First-principles data

r²SCAN+rVV10 predicts that F on Se's site in free-standing monolayer WSe2 (2H) under 2% biaxial tension (remark: not checked against measurements) has a formation energy when neutral (from F2 gas and solid Se) of -0.41 eV.
r²SCAN+rVV10 gives F on As's site in free-standing monolayer arsenene (buckled honeycomb) (remark: depends on the cell's size; the same atoms are lower as another defect; not checked against measurements) a formation energy when neutral (from F2 gas and solid As) of -1.22 eV and a formation energy when neutral (with As from the monolayer itself and the rest from the elements) of -1.13 eV.
rev-vdW-DF2 predicts that 2% biaxially compressed free-standing ML 2H-MoS₂ containing one C_S defect (remark: not checked against measurements) has a formation energy when neutral (from graphite and α-S) of 3.73 eV.
r²SCAN+rVV10 predicts that W_Te defect in a free-standing 2H-MoTe₂ monolayer (remark: a lower bound, as the guest's own compounds aren't counted; not checked against measurements) has a formation energy when neutral (Mo-rich, with W from bcc W) of 4.50 eV and a formation energy when neutral (Te-rich, with W from bcc W) of 4.83 eV.
r²SCAN+rVV10 predicts that As_Sn defect in a free-standing 1T-SnSe₂ monolayer (remark: a lower bound, as the guest's own compounds aren't counted; not checked against measurements) has a formation energy when neutral (Sn-rich, with As from solid As) of 1.66 eV and a formation energy when neutral (Se-rich, with As from solid As) of 0.55 eV.
rev-vdW-DF2 predicts that Os on Pd's site in free-standing monolayer PdSe2 (pentagonal) (remark: a lower bound, as the guest's own compounds aren't counted; not checked against measurements) has a formation energy when neutral (Se-rich, with Os from hcp Os) of 2.60 eV and a formation energy when neutral (Pd-rich, with Os from hcp Os) of 2.99 eV.
r²SCAN+rVV10 predicts that Mg on S's site in free-standing monolayer 2H-WS2 (remark: not checked against measurements) has a formation energy when neutral (from hcp Mg and α-S) of 3.50 eV.
r²SCAN+rVV10 predicts that vanadium on Ti's site in free-standing monolayer TiS3 (remark: a lower bound, as the guest's own compounds aren't counted; not checked against measurements) has a formation energy when neutral (Ti-rich, with V from bcc V) of 1.45 eV and a formation energy when neutral (S-rich, with V from bcc V) of -3.02 eV.
HSE06 predicts that N adatom on freestanding monolayer 1T-HfSe₂ (remark: the same atoms are lower as another defect; not checked against measurements) has a formation energy when neutral (from N2 gas) of 3.42 eV.
HSE06 gives F on S's site in free-standing monolayer GeS (puckered) (remark: not checked against measurements) a formation energy when neutral (from F2 gas and α-S) of -1.14 eV.
rev-vdW-DF2 predicts that Sb_Hf defect in a free-standing 1T-HfS₂ monolayer (remark: not checked against measurements) has a formation energy when neutral (from solid Sb and hcp Hf) of 4.81 eV.
HSE06 predicts that CH on S's site in free-standing monolayer GaS (remark: a lower bound, as the guest's own compounds aren't counted; not checked against measurements) has a formation energy when neutral (Ga-rich, with C from graphite and H from H2 gas) of 1.70 eV and a formation energy when neutral (S-rich, with C from graphite and H from H2 gas) of 3.25 eV.